First-principles data

[HSE06 (partly with r2SCAN force constants) + T-matrix and Boltzmann transport] 4H-carborundum, gallium substituting for carbon, 4H polytype, hexagonal (h) C site, charge +2, 3 unpaired electrons, no free-carrier scattering, averaged over directions (remark: the same calculation in r2SCAN missed its lab check on dopants that give free carriers; the defect's scattering is probably a little low; leaves out scattering by the defect's spin or reorientation; from a small supercell, whose images affect the defect strongly): phonon thermal conductivity at 300 K and a defect density of 1 × 10¹⁷ cm⁻³ = 466 W/(m K), lattice thermal conductivity at 300 K for a defect concentration of 1 × 10¹⁸ cm⁻³ = 434 W/(m K), κ_ph (T = 300 K, n_def = 1 × 10¹⁹ cm⁻³) = 338 W/(m K), κ_L at 300 K with 1 × 10²⁰ defects/cm³ = 172 W/(m K)
[PBEsol on HSE06 geometries] baddeleyite (zirconium(IV) oxide), oxygen-site vacancy complexed with carbon substituting for oxygen, charge +1, spin 1/2, on the O site with 4 Zr at a mean 2.21 Å and the O site with 3 Zr at a mean 2.09 Å, about C1 symmetry, nucleus: Zr with 5 O at 2.05 to 2.18 Å and 1 C at 2.18 Å, 2.18 Å from the atom with the most spin (remark: this charge is never the stable one): ⁹¹Zr quadrupole coupling constant C_Q = -40.8 MHz, spin density integrated over the atom's Voronoi cell = 0.029 electrons
[HSE06 on r2SCAN geometries] non-crystalline In–Ga–Zn oxide with [In]:[Ga]:[Zn] = 1:1:2, O atom (bonded to 1 In, 1 Ga and 2 Zn; to 1 In, 1 Ga and 1 Zn without the defect; 3.95 Å from the defect) at an O vacancy holding one H (charge +1; as H on metal; the missing O was bonded to 2 In and 2 Zn; nearest metals In at 1.9 Å, Zn at 2.5 Å, In at 2.6 Å, Zn at 3.0 Å and Zn at 3.4 Å) (remark: such values missed their lab check; a learned potential made the glass): oxygen-17 quadrupolar coupling C_Q = -2.93 MHz
[rev-vdW-DF2 on r2SCAN+rVV10 geometries] hydrogenated amorphous silicon nitride (SiN:H) with 20% H (modelled as Si44N62H26), one Xe atom, at one cell's lowest site, centred 3.12 Å from the nearest atom of the undisturbed glass, closest contact Xe to H 3.12 Å (remark: not checked against measurements; the glass is a bond-switching model): incorporation energy relative to the isolated gas species (negative if bound) = -0.48 eV
[r2SCAN meta-GGA] Ru2Al3 [I4/mmm], interstitial O, most stable site, O next to 3 Al and 1 Ru (remark: rough, from a coarse k-mesh): defect relaxation volume = 9.8 Å^3
[rev-vdW-DF2] Co–(cyclic CCHCHCHCH) fragment on the Co(0001) surface: shortest Co_ads–Co_surf distance = 2.24 Å, nearest surface Co distance from adsorbate C = 2.00 Å, intra-adsorbate Co–C bond length = 1.90 Å, d_max(C-C) within the adsorbate = 1.47 Å
[optB88-vdW//rev-vdW-DF2] the reaction Ir(Me-amd)* + H* → Ir* + HMe-amd* on Al/Ir-terminated IrAl(110), HMe-amd: N,N'-dimethylacetamidine, Me-amd: N,N'-dimethylacetamidinate (remark: this method puts whole depositions too far uphill): reaction energy E_rxn, non-interacting separate adsorbates = 0.56 eV
[ωB97X-D3(BJ)] gaseous ScCl3(CO)⁺, doublet, cation of: carbonyltrichloroscandium: Hirshfeld charge q(Sc) = 0.71 e, minimum Hirshfeld atomic charge q(Cl) = -0.11 e, most positive chlorine Hirshfeld atomic charge = 0.06 e, carbonyl ligand Hirshfeld charge q(CO) = 0.29 e, Hirshfeld atomic spin population of scandium = 0.00, least positive Hirshfeld spin population of any chlorine atom = 0.00
[HSE06 on r2SCAN geometries] non-crystalline In–Ga–Zn oxide with [In]:[Ga]:[Zn] = 1:3:6, Zn atom (neighbours O at 1.88, 1.94 and 2.04 Å; nearest metal Ga at 3.00 Å; 1.89 Å from the defect) with the most spin in its sphere at an O vacancy (charge +1; the missing O was bonded to 4 Zn; nearest metals Zn at 1.9 Å, Zn at 2.0 Å, Zn at 2.3 Å, Zn at 2.5 Å and Zn at 2.6 Å) (remark: a learned potential made the glass; it may ionize in a larger cell; this form is never the stable one in HSE06): s-like net spin within the atom's PAW radius = 0.042 electrons, p spin population ρ_p inside the atom's PAW sphere = 0.039 electrons, d-orbital spin population in the atom's PAW sphere = 0.012 electrons
[rev-vdW-DF2] surface reaction MoO(NH)Cl(ads) → MoO(HCl)N(ads) on Mo/N-terminated β-Mo₂N(001): breaking N-H bond distance at the TS = 2.46 Å, Cl–H distance in the transition state, forming bond = 1.32 Å, absolute value of the transition-state imaginary frequency, frozen slab = 219 cm^-1, net atomic Bader charges summed over the adsorbate in the transition state = -0.84 e, zero-point energy correction to the forward activation energy = -0.12 eV
[r2SCAN-D4/SMD//B3LYP-D4 with no outer waters] formation of [Cr(C₃H₄N₂)(OH)(H₂O)₄]²⁺ from [Cr(H₂O)₆]³⁺ and C₃H₃N₂⁻ in aqueous solution with release of H₂O, ligand, in any protonation state: pyrazole (remark: the same calculation in ωB97M-V/SMD missed its lab check; the method's mean absolute error on like measurements is 8.8 log units): common logarithm of the equilibrium binding constant at 25 °C = 29.2
[r2SCAN meta-GGA] model 2 of the a-SiO₂/a-InGaZnO₄ interface with a nearby O vacancy and added Cl, 1.7 Å into the amorphous SiO2 from interface 1 (remark: one site in one model; includes a wider rearrangement of the stack; a nearby site is lower; a lower state of another sort isn't counted; not checked against measurements): energy released on binding a free Cl atom, with the Fermi level at the valence-band maximum of amorphous InGaZnO₄ = 3.07 eV, energy required to remove the Cl atom to a free atom, with the Fermi level at midgap of amorphous InGaZnO₄ = 3.83 eV
[spin-polarized r2SCAN+rVV10 on geometries relaxed without spin] KNbO₃(001) thin-film capacitor (polar tetragonal P4mm phase) with Co-terminated CoAl(001) electrodes at zero bias (short circuit), 17 cation planes thick, ending in KO, CsCl-type CoAl strained to fit the film, abrupt single-domain model (remark: the same calculation in r2SCAN+rVV10 missed its lab check; sensitive to spin; carriers spilled into the film in r2SCAN+rVV10, so barriers and fields reflect a pinned band edge, not the interface; includes any change in the interface's bonding): ΔΦ_B for electrons (P away from electrode − P toward electrode) = 0.17 eV
[TASK] N vacancy near the interface of Si₃N₄ on the polar faces of Al₀.₂₅Ga₀.₇₅N, 2.3 Å into the amorphous Si3N4 from interface 2, the N face, (000-1), of Al0.25Ga0.75N against Si3N4, at a site bonded to 3 Si (remark: one site in one model; shallow levels aren't counted; includes a wider rearrangement of the stack; the defect moves or rebonds away from this site): equilibrium trap charge state with the Fermi level at E_v of Al₀.₂₅Ga₀.₇₅N = 3 e, charge state with the lowest formation energy for E_F at the CBM of Al₀.₂₅Ga₀.₇₅N = -1 e
[harmonic transition-state theory on r2SCAN+rVV10//rev-vdW-DF2] I atom transfer from adsorbed SiI₃CH₃ to the Si-terminated (112) surface of tetragonal WSi₂, leaving SiI₂CH₃* (remark: the same calculation in rev-vdW-DF2 missed its lab check on barriers): decadic logarithm of the forward rate coefficient in s⁻¹ at 200 °C = 8.8, decadic logarithm of the forward rate coefficient in s⁻¹ at 300 °C = 9.6, decadic logarithm of the forward rate coefficient in s⁻¹ at 400 °C = 10.1, log10 of the reverse reaction rate per site in s⁻¹ at unit coverages and 300 °C = -5.5, log10 of the reactive sticking coefficient at 300 °C = -1.2
[HSE06 (relaxed in HSE06)] O vacancy holding two H in amorphous In-Ga-Zn oxide (In:Ga:Zn = 10:1:1), Fermi level at the conduction band minimum, against ½O2 and ½H2 (remark: a learned potential made the glass; not checked against measurements): standard deviation of the formation energy over sites, charge state +2 = 0.47 eV, standard deviation of the formation energy over sites, charge state 0 = 0.38 eV
[r2SCAN meta-GGA] cubic diamond (carbon), Hᵢ migration, path: the lowest for long-range travel, charge +1 (remark: this method missed its lab check): migration energy E_m at ΔV/V_0 = -1.5% (hydrostatic) = 0.158 eV, migration energy E_m at ΔV/V_0 = +1.5% (hydrostatic) = 0.252 eV, diffusion barrier with -2% equibiaxial strain applied in the (001) plane (most favourable orientation) = 0.106 eV, diffusion barrier with +2% equibiaxial strain applied in the (001) plane (most favourable orientation) = 0.329 eV, E_m under [110] uniaxial stress at -1% strain (most favourable orientation) = 0.217 eV, E_m under [110] uniaxial stress at +1% strain (most favourable orientation) = 0.277 eV
[HSE06-D3(BJ)//r2SCAN+rVV10] β-ZrF₄ (100) surface, reaction Zr(tfac)* + 3 F* → Zr vacancy + ZrF3(tfac)(g) (tfac = trifluoroacetylacetonate) at a top Zr atom (originally bonded to 6 F), 1.54 nm² cell (remark: not checked against measurements): energy to desorb the etch product = 3.81 eV
[rev-vdW-DF2//r2SCAN+rVV10] hydroxylated (101) surface of α-cristobalite SiO₂, 4.9 OH nm⁻², all single silanols, reaction O-GaMe2* + O3 → O-GaMe(CH2-OOOH)* (oxidant's insertion; following O-H* + GaMe3 → O-GaMe2* + CH4; the grafted Ga is bonded to one O and one OH of the surface), 1.63 nm² cell (remark: not checked against measurements; an electron probably moves on adsorption; one determinant describes ozone poorly; the surface has already gained unpaired spins): E_a (relative to the adsorbed state) = 0.81 eV
[r2SCAN meta-GGA] amorphous Ga-Zn oxide (Ga:Zn = 1:2), Zn atom (bonded to 2 O and 1 H; to 4 O without the defect; 1.64 Å from the defect) at interstitial H (charge -1; as H on metal; nearest metals Zn at 1.6 Å, Zn at 1.6 Å, Zn at 2.6 Å, Zn at 2.8 Å and Zn at 3.5 Å) (remark: such values missed their lab check; a learned potential made the glass; usually not the lowest form at this charge; includes a lasting rearrangement of the glass): ⁶⁷Zn quadrupole coupling constant (C_Q) = 56.7 MHz, quadrupolar asymmetry = 0.34
[PBEsol on r2SCAN geometries] molybdenum hemicarbide [Pbcn], W impurity, rich limits set by the pure elements or spontaneous vacancies, ignoring other compounds (remark: the same calculation in r2SCAN missed its lab check): activation energy for Mo-vacancy-mediated diffusion at equilibrium under Mo-rich conditions, referenced to the most stable site = 5.70 eV, activation energy for Mo-vacancy-mediated diffusion at equilibrium under C-rich conditions, referenced to the most stable site = 5.40 eV
[r2SCAN meta-GGA] w-AlN with 6.25% Ge and 2.08% compensating vacancies on the cation sublattice, stress-free, one quasi-random Al44Ge3N48 cell (remark: the same calculation in r2SCAN+rVV10 missed its lab check): ordinary component of the high-frequency dielectric tensor, E ⊥ c = 4.25, high-frequency relative permittivity ε_∞ along c = 4.44
[HSE06 on r2SCAN geometries] amorphous InGaZnO4, In atom (bonded to 5 O; 2.68 Å from the defect) at an O vacancy holding two H (charge +2; as one H on metal and a hydroxyl; the missing O was bonded to 3 In; nearest metals In at 2.0 Å, In at 2.1 Å, In at 2.3 Å, Zn at 3.1 Å and In at 3.2 Å) (remark: such values missed their lab check, which had only other elements; a learned potential made the glass): ¹¹⁵In NQCC (C_Q) = -187 MHz
[r2SCAN+rVV10] BPSG oxide with atomic ratios B/Si = 3/14 and P/Si = 2/14 (simulation cell Si₂₈B₆P₄O₇₅), reaction Si-O + NH3 → Si-NH2 + H-O of one molecule with one Si-O bond, at one 1.65 Å bond picked for a low product, with the attacked Si bonded to 4 O, and the leaving O to 1 P and 1 Si at an angle of 137° to the bond, in the product (remark: the glass is a bond-switching model): Si···O separation of the attacked centre and the leaving atom = 3.72 Å, Si–N distance (attacked atom to the molecule's N) = 1.67 Å, N(molecule)–H(transferred) distance = 3.13 Å, leaving O–transferred H separation = 1.01 Å
[LAK + Boltzmann transport with a constant mean free path] LaPd₅ [P6/mmm], r2SCAN structure (remark: the same calculation in r2SCAN missed its lab check): 1/(e·abs(mean R_H)) at 295 K = 2.98 ×10²² cm⁻³, 295 K Hall mobility per nm of MFP = 1.74 cm²/Vs
[r2SCAN-D4//ωB97X-D3(BJ)] electron-impact fragmentation of SnF₂(NH₂) gas into the anion SnF₂⁻ and the cation NH₂⁺ (remark: not checked against measurements): thermodynamic threshold (T = 0 K) = 11.05 eV
[CCSD(T)//ωB97X-D3(BJ)] gaseous Si2, name: disilicon: adiabatic IP = 7.86 eV, adiabatic electron affinity E_ea = 2.12 eV
[HSE06 on r2SCAN+rVV10 geometries] non-polar orthorhombic (Pbcn) HfO2 with Y on 3.12% of the cation sites and Ta on 3.12% of the cation sites, stress-free, one quasi-random Hf30YTaO64 cell (remark: not checked against measurements): theoretical bandgap energy (counting any defect levels) = 5.98 eV
[ωB97M-V//ωB97X-D3(BJ)] gaseous CrI, name: chromium monoiodide: I 5p AO contribution to the ionized MO (vertical ionization) = 62 %, Cr 3d AO contribution to the ionized MO (vertical ionization) = 36 %, root-mean-square orbital radius r_rms of the electron removed by vertical ionization = 1.8 Å
[transition-state theory with Eckart tunneling on ωB97M-V//ωB97X-D3(BJ)] gas-phase abstraction Ru(CH2CHCHCH2)(PhEt) + OH → Ru(cyclo[C(CHCH3)CHCHCHCHCH])(CH2CHCHCH2) + H2O, PhEt: ethylbenzene (remark: not checked against measurements; in ωB97M-V at 300 °C it's limited by collisions, so only an upper bound; overstated, as the saddle lies below the reactants): common logarithm of the limiting high-pressure reaction probability per collision at 100 °C = 0.0, common logarithm of the limiting high-pressure reaction probability per collision at 200 °C = 0.0, common logarithm of the limiting high-pressure reaction probability per collision at 300 °C = -0.2, common logarithm of the limiting high-pressure reaction probability per collision at 400 °C = -0.4
[HSE06 ΔSCF on r2SCAN+rVV10 geometries] pristine α-Al₂O₃(0001), surface O atom (bonded to 3 Al, and to Al of the adsorbate; level with the adsorbate-free surface's top heavy atom; one of 3 alike) beside reacted AlHMe2 (split into CH3Al (on O), H (on Al) and CH3 (on Al)), coverage 0.73 per nm² (remark: its lab check passed, but had no case like this; other products may be lower): O 1s core-electron binding energy (CEBE) from the adsorbate-free substrate's vacuum level on a scale anchored to one measured line = 536.05 eV, O 1s binding energy shift relative to the substrate peak = 0.82 eV
[DFT-LDA] 8-formula-unit SrTiO₃ perovskite supercell with 4 Ba substituted for Sr, one quasi-random cell, (001) film clamped to the lattice of SrMoO3, space group Cc, pseudocubic axes a ≤ b, single domain at 0 K and fixed strain (remark: the same calculation in r2SCAN+rVV10 missed its lab check; for one orientation of the dopants; the cell is polar, so this may be a frozen ferroelectric's response; r2SCAN+rVV10 missed a lab check of how strain shifts anatase's soft mode; omits the quantum motion that keeps real SrTiO3 non-polar): out-of-plane induced polarization at 1 MV/cm (softer sense) = 19.99 μC cm⁻², capacitive energy density at 1 MV/cm (E ⊥ film plane, softer bias direction) = 6.37 J/cm³